HSE06 gives a (100) slab of CsCdAs in No. 129 (13.8 Å thin film) an average nearest-neighbor distance of 3.031 Å, a vertical distance between the film's topmost and bottommost nuclei of 12.29 Å and a shortest nearest-neighbor distance of 2.637 Å. LDA predicts that a (100) slab of Si₂CGe in No. 42 (7.0 Å thin film) has a conduction band minimum below the vacuum level of 4.4 eV.